orthorhombic ZnAgTe$_{2}$ in #38 by r2SCAN meta-GGA (remark: doubtful: it includes the strain energy of another functional's geometry) → energy relative to the ordered I$\bar{4}$2d structure -7.545 meV per atom
orthorhombic PdRuHf$_{2}$P$_{2}$ in #40 by HSE06 hybrid DFT → energy relative to the ordered I$\bar{4}$2d structure 5.178 meV per atom